Calculated properties

Sr3LaCu8P15 in C2/c (temperature: 300) was studied in Boltzmann equation in PET-MAD, on a structure that the potential relaxed and DFT didn't, where its direction-averaged lattice thermal conductivity at room temperature from the phonon BTE with a machine-learning interatomic potential equals 0.76 W m⁻¹ K⁻¹, its largest eigenvalue of the κl tensor at room temperature (MLIP + BTE) equals 1.01 W m⁻¹ K⁻¹, its min. principal κL (300 K, BTE, MLIP) equals 0.57 W m⁻¹ K⁻¹, its ratio of largest to smallest principal lattice thermal conductivity at room temperature from the phonon Boltzmann equation with a machine-learnt potential equals 1.78, its orientation-averaged phonon thermal conductivity at room temperature excluding phonon-isotope scattering (BTE with MLIP force constants) equals 0.76 W m⁻¹ K⁻¹ and its average phonon linewidth-to-frequency ratio at room temperature from the Boltzmann transport equation with a machine-learned interatomic potential equals 2.3 %.